Computed values

Q: What does optB88-vdW//rev-vdW-DF2 give for Cu(111): N₂H₄* → 2 NH₂* (remark: not checked against measurements)?
A: The reaction energy (each species adsorbed separately) is -0.95 eV.

Q: What does rev-vdW-DF2 give for the band of the antisymmetric Mo-O stretch of O bonded to Mo (one mode per cell) at the reacting site after the step N-H* + MoO2Cl2 → N-MoO2Cl* + HCl on NH₂/H-terminated Si(100)-(2×1) (one of each per dimer, all NH₂ on the same side of the dimer row) (slab model with a cell area of 1.2 nm²) (remark: the product may have lower forms)?
A: The mean length of the stretching bonds is 1.714 Å.

Q: What does a collision-limit estimate on ωB97M-V//PBE0-D3(BJ) with Lindemann falloff give for the gas-phase reaction RuCp2 → RuCp + Cp (remark: not checked against measurements; unsure, as CCSD(T) disagrees)?
A: The log10 of an upper bound on the rate constant in s⁻¹ (300 °C, in 100 Pa of N2) is -30.4.

Q: What does r2SCAN on r2SCAN+rVV10 geometries give for a free-standing (0001) film of 6 cation layers cut from wurtzite (P63mc) AlN (2×2 cell, with 2 × (F⁻ added on the positive face and H⁺ added on the negative face) per 33 Å² cell) (remark: not checked against measurements; sensitive to the arrangement of H)?
A: The vacuum level at the polarization's positive face minus that at its negative face is 0.48 eV.

Task: estimate the r2SCAN+rVV10 result for the reaction [C6H5S]* + HfCl4 → Cl* + [C6H5S]HfCl3 at a full inhibitor layer of benzenethiol (bound by PhSH + NH2* → C6H5S* + NH3; 3.4 per nm²), less one molecule per cell, on amorphous Si₃N₄ film surface with NH₂ and NH site densities of 4.3 and 4.3 nm⁻², respectively (1.16 nm² periodic slab model) (remark: an unconfirmed saddle; one patch of a glass that a learned potential made; the slab has a lower form).
Answer: Bader charge of the reacting Si atom at the transition state 2.94 e, Bader charge of the reacting S atom at the transition state -0.47 e, Bader charge of the reacting Hf atom at the transition state 2.44 e and Bader charge of the reacting Cl atom at the transition state -0.69 e

Q: What does RPBE ΔSCF on r2SCAN+rVV10 geometries give for a Cl atom (in Cl2Si; bonded to Si, and to Ir of the surface) of reacted SiHCl3 (split into Cl2Si (on Ir and O), H (on O) and Cl (on Ir)) on Ir(111) surface with a 1/4 ML (2×2) oxygen overlayer in fcc hollow sites (θ = 0.98 nm⁻²) (remark: not checked against measurements; other products may be lower)?
A: The core-level Cl 2p3/2 binding-energy shift (relative to Cl bonded to Si in gaseous SiHCl3, after adding the adsorbate-free surface's work function) is -2.08 eV.

Task: estimate the rev-vdW-DF2 with HSE06 band edges result for a H_F center in rutile magnesium fluoride (Δμ_i = 0 for all elements, relative to the elemental phases) (remark: not checked against measurements).
Answer: formation energy with Fermi level in mid gap 5.22 eV and most stable charge with Fermi level in mid gap 0.00 e

Task: estimate the r2SCAN+rVV10//rev-vdW-DF2 result for the reaction Rh(acac)3* + H* → Rh(acac)2* + Hacac* on Al/Rh-terminated RhAl(110) (Hacac: acetylacetone (enol), acac: acetylacetonate) (remark: this method puts whole depositions too far uphill).
Answer: reaction energy (each species adsorbed separately) -2.02 eV

Q: What does transition-state theory on optB88-vdW//r2SCAN+rVV10 give for the reaction C4H12NOSi* + H2 → C4H13NOSi + H* at a full inhibitor layer of bis(dimethylamino)dimethylsilane (bound by SiMe2(NMe2)2 + H* → SiC4H12N* + C2H7N; 1.7 per nm²) on OH-terminated amorphous HfO₂ (6.7 OH nm⁻²) (1.19 nm² supercell, gas pressure 10 Pa) (remark: r2SCAN+rVV10 missed its lab check on layers' densities and losses; one patch of a glass that a learned potential made)?
A: The Arrhenius activation energy of the reaction from the adsorbed state (250 °C) is 1.48 eV, the log10 of the rate constant of the reaction from the adsorbed state in s⁻¹ (250 °C) is -5.5, the log10 of the reverse rate constant in s⁻¹ (250 °C) is 8.7, the Arrhenius activation energy of desorption of the gaseous product (250 °C) is 1.62 eV, the log10 of the rate constant of desorption of the gaseous product in s⁻¹ (250 °C) is 3.7 and the log10 of the reaction probability per collision (250 °C) is -22.4.

Task: estimate the BEEF-vdW on rev-vdW-DF2 geometries result for an ordered monolayer of the thiol C7H8S (R-SH → RS* + ½ H2, R = benzyl) on clean Ru(0001) single-crystal surface (remark: this kind of calculation missed its lab check).
Answer: packing density with the lowest energy per molecule (out of 3.17, 3.97 and 4.54) 3.17 molecules/nm²

Q: What does B2GP-PLYP-D3(BJ)//ωB97X-D3(BJ) give for the dissociative (e,2e) reaction of gas-phase MoO(OH) leading to neutral Mo(OH) and the O⁺ ion (remark: not checked against measurements)?
A: The thermochemical threshold energy at 0 K is 20.49 eV.

Task: estimate the B3LYP-D4/C-PCM result for the cleavage by aqueous HCl of the Ti–N bond in a Ti(OH)₃-NHTi(OH)₃ cluster modeling the oxidized surface of titanium nitride (3 more waters included explicitly, 1 mol dm⁻³ etchant with its components already associated, metal first takes up the new ligand) (remark: this method missed its lab check; the metal has fewer neighbors than in many solids, so may react far more easily than its film; the metal may hold too few waters; ωB97M-V's barriers on metals are below measured ones; forms with a further bridge, which can be much lower, were left out).
Answer: Gibbs energy rise at 25 °C (between the two points that set ωB97M-V's barrier) 27.6 kJ/mol

Task: estimate the LAK on r2SCAN geometries result for a Zn atom (bonded to 4 O; 3.13 Å from the defect) at interstitial H (charge -1; as H on metal; nearest metals Zn at 1.6 Å, Zn at 1.7 Å, Zn at 2.7 Å, Zn at 3.0 Å and Zn at 3.0 Å) in amorphous 1:3:6 indium-gallium-zinc oxide (remark: such values missed their lab check; a learned potential made the glass; usually not the lowest form at this charge).
Answer: quadrupole coupling C_Q of ⁶⁷Zn 12.6 MHz

Task: estimate the DFT-HSE06 result for O vacancy with 2 added H atoms near the amorphous Al₂O₃/amorphous InGaZn₄O₇ interface (5.2 Å into the a-Al₂O₃ from interface 1) (remark: one site in one model; a nearby site is lower; a lower state of another sort isn't counted; includes a wider rearrangement of the stack; a lower structure may be missing; not checked against measurements).
Answer: binding energy (positive if bound) relative to 2 separate atoms of interstitial H 4.5 Å into the amorphous Al2O3 (Fermi level at the CBM of amorphous InGaZn4O7) -1.29 eV

Q: What does DFT-PBEsol give for P42/nmc tetragonal HfO₂, Ba on 3.12% of cation sites, compensating O vacancies on 1.56% of O sites (fully relaxed Hf₃₁BaO₆₃ supercell, one special quasi-random structure) (remark: the same calculation in r2SCAN+rVV10 missed its lab check; the tetragonal cell is distorted, and is tetragonal only on average)?
A: The energy relative to the polar Pca21 phase is 49.7 meV per formula unit.

Q: What does optB88-vdW//r2SCAN+rVV10 give for the reaction O-H* + Ru(EtCp)2 → O-Ru(EtCp)* + EtCpH (Ru(EtCp)2 = bis(ethylcyclopentadienyl)ruthenium) at a full inhibitor layer of trimethoxy(propyl)silane (bound by Si(nPr)(OMe)3 + H* → SiC5H13O2* + CH4O; 2.0 per nm²), less one molecule per cell, on amorphous WO₃, OH coverage 4.1 nm⁻² (native WOx model) (1.46 nm² periodic slab model) (remark: not checked against measurements; one patch of a glass that a learned potential made)?
A: The reaction energy (from the separated reactants to the adsorbed products) is -0.47 eV and the reaction energy (from the separated reactants to the separated products) is 0.69 eV.

Task: estimate the r2SCAN+rVV10 result for SiH₂Cl₂ adsorbed on bare hexagonal La₂O₃(0001) (non-dissociative adsorption, θ = 0.83 nm⁻²) (remark: at best metastable, as a reacted form is lower in r2SCAN+rVV10).
Answer: shortest bond from adsorbate Cl to surface La 3.02 Å, shortest bond from adsorbate H to surface La 2.55 Å, shortest bond from adsorbate Si to surface O 1.74 Å, largest change in Si-Cl bond length on adsorption 0.134 Å and largest change in Si-H bond length on adsorption 0.043 Å

Q: What does scalar-relativistic LDA give for a pair of neutral Se and Zr atoms in vacuum (CM-frame energies, classical scattering off the repulsive wall of the lowest electronic state found) (remark: not checked against measurements)?
A: The momentum-transfer cross section (at 100 eV) is 4.59 Å², the momentum-transfer cross section (at 300 eV) is 2.83 Å², the momentum-transfer cross section (at 1000 eV) is 1.50 Å² and the momentum-transfer cross section (at 3000 eV) is 0.800 Å².

Task: estimate the r2SCAN+rVV10 result for one NO molecule in hydrogenated amorphous silicon carbon nitride (SiCN:H) with 39 at.% H (model composition Si₃₆N₂₂C₂₈H₅₄) (most favorable site in one cell, center to nearest glass atom 2.24 Å before insertion, shortest contact after insertion 2.24 Å for N–H) (remark: not checked against measurements; the glass is a bond-switching model; the search can miss sites where the gas takes an electron or reacts).
Answer: solution energy (from the free gas, negative if bound) -0.30 eV and zero-point correction to the solution energy 0.03 eV

Q: What does rev-vdW-DF2 give for the reaction of Ni(tmeda)Cl₂* with AlCl₃* to form Ni(tmeda)Cl* and AlCl₄* on Al/Ni-terminated NiAl(110) (tmeda: tetramethylethylenediamine) (remark: this method puts whole depositions too far uphill)?
A: The reaction energy (each species adsorbed separately) is -0.56 eV.

Q: What does DFT-PBEsol give for Hf₀.₅Zr₀.₅O₂ in the polar orthorhombic Pca2_1 structure with Y replacing 12.5% and Ti replacing 6.25% of the cations, charge-balanced by vacancies on 3.12% of the O sites (fully relaxed Hf₁₃Zr₁₃Y₄Ti₂O₆₂ supercell, one special quasi-random structure) (remark: the polar phase is strongly distorted)?
A: The mean static permittivity (at fixed strain) is 26.2, the static permittivity along the long axis a (at fixed strain) is 22.3, the static permittivity along b (at fixed strain) is 27.3 and the static permittivity along the polar axis c (at fixed strain) is 28.9.

Task: estimate the rev-vdW-DF2 with HSE06 band edges result for a Bᵢ center in ferroelectric orthorhombic zirconium dioxide (Δμ_i = 0 for all elements, relative to the elemental phases) (remark: a lower state may be missing; not checked against measurements).
Answer: formation energy with Fermi level in mid gap 0.27 eV and most stable charge with Fermi level in mid gap 3 e

Q: What does transition-state theory on r2SCAN+rVV10 give for the reaction SiH3Cl(g) → SiH3* + Cl* (dissociative adsorption) at two neighbouring top atoms (bare C and bare C) on 4H-SiC(000-1) that is otherwise covered with H (0.98 nm² simulation cell) (remark: this method missed its lab check on barriers; a spin crossing wasn't calculated; its electronic state is in doubt)?
A: The log10 of the rate of crossing the barrier in s⁻¹ (from the gas at 1 Torr, per free site, 1100 °C) is 1.6, the log10 of the rate of crossing the barrier in s⁻¹ (from the gas at 1 Torr, per free site, 1350 °C) is 1.8 and the log10 of the rate of crossing the barrier in s⁻¹ (from the gas at 1 Torr, per free site, 1600 °C) is 2.0.

Task: estimate the RPBE on rescaled r2SCAN geometries result for Cl trapped at a vacancy of Si in NiSi (space group Pnma) (remark: not checked against measurements; the small cell strains the interstitial, raising its energy).
Answer: log10 of the vacancies per host atom needed to trap half of the Cl (100 °C) -46.5, log10 of the vacancies per host atom needed to trap half of the Cl (400 °C) -25.8 and log10 of the vacancies per host atom needed to trap half of the Cl (800 °C) -16.2

Task: estimate the DFT-r2SCAN result for an In atom (bonded to 6 O; 2.78 Å from the defect) at interstitial H (charge +1; as a hydroxyl; nearest metals In at 2.6 Å, In at 2.8 Å, In at 2.9 Å, In at 3.2 Å and In at 3.3 Å) in am-In₂O₃ (remark: not checked against measurements; a learned potential made the glass; without the cell's charged background, about 0.2 eV higher per unit of positive charge; with the core hole its sign may differ).
Answer: initial-state In 1s binding-energy shift (relative to its element's mean in the defect-free film) 0.10 eV and initial-state In 1s binding-energy shift (relative to the same atom without the defect) 0.27 eV

Task: estimate the one-shot HSE06 on r2SCAN+rVV10 orbitals and geometries result for a slab model of the tetragonal Hf₀.₅Zr₀.₅O₂ (101) surface (P42/nmc, free-standing, 5 cation layers) (uncapped, strained -3% along both in-plane axes, Hf and Zr each occupying every other cation plane, face indexed on a 3.6 × 3.6 × 5.2 Å lattice) (remark: not checked against measurements).
Answer: surface energy (mean of both faces, relative to the equally strained crystal) 1.14 J/m2, energy relative to the bulk monoclinic (P21/c) phase without strain 414.3 meV per cation and energy of the equally strained crystal that it was cut from relative to the bulk monoclinic (P21/c) phase without strain 111.4 meV per cation

Task: estimate the ωB97M-V//PBE0-D3(BJ) result for the gas-phase reaction WF5(OH) → WF5 + OH (remark: not checked against measurements).
Answer: bond dissociation enthalpy at 298 K 388.7 kJ/mol, Gibbs energy of reaction at 298 K and 1 bar 339 kJ/mol, Gibbs energy of reaction at 500 K and 1 bar 306 kJ/mol and Gibbs energy of reaction at 700 K and 1 bar 274 kJ/mol

Q: What does B3LYP-D4/C-PCM give for the first intermediate in the aqueous cleavage of the Ge-Sn bond of Ge(OH)3-SnH3 (a cluster model of GeSn) by water (3 further explicit waters, in pure water, associative path; at this point: adduct)?
A: The Ge-Sn distance (bond to the leaving group) is 2.633 Å.

Task: estimate the r2SCAN on HSE06 geometries result for Zn on Ga's site in wurtzite GaN (space group P63mc) (charge 0, spin 1/2, about Cs symmetry, nucleus: Ga with 4 N at 1.93 to 1.95 Å, 1.94 Å from the atom with the most spin, mean of 2 alike) (remark: the isotropic part lacks core polarization; in a test radical the isotropic part was over 25% off the all-electron value).
Answer: isotropic ⁶⁹Ga hyperfine coupling a -66.0 MHz and axial ⁶⁹Ga hyperfine coupling b (A∥ = a + 2b) 1.67 MHz

Task: estimate the ωB97M-V/SMD//B3LYP-D4 result for Si(NH₂)₃–NHSi(CH₃)₃ + H₃O⁺(aq) (Si–N acid hydrolysis, SiCN cluster model) (3 additional explicit water molecules, 1 M etchant, associative mechanism) (remark: this method missed its lab check; probably overstates the barrier, as another protonated group would leave first; ωB97M-V's Si-N barriers are far below those from measured etch rates).
Answer: Gibbs energy barrier at 25 °C (largest rise from the reactants or any minimum reached first) 57.3 kJ/mol and log10 of the Eyring rate per bond in s⁻¹ (25 °C, 1 mol/L of etchant) 2.8

Q: What does r2SCAN on r2SCAN+rVV10 geometries give for one CO2 molecule in a-C:H with 36 at.% H (modeled as C₉₆H₅₄) (most favorable site in one cell, center to nearest glass atom 2.05 Å before insertion, shortest contact after insertion 2.27 Å for O–H) (remark: not checked against measurements; the glass is a bond-switching model; for the intact gas, which may also react with the glass)?
A: The solution energy (from the free gas, negative if bound) is 0.54 eV.

Q: What does r2SCAN+rVV10 give for the reaction O(surface) + F2(g) → 2 F(surface) + 1/2 O2(g) on initially bare α-Al2O3(0001), after replacing 7.3 O per nm² by 2 F each (1.37 nm² cell) (remark: not checked against measurements; a rebuilt layer, which a real surface needn't reach)?
A: The mean reaction energy (from zero up to this coverage) is -5.51 eV.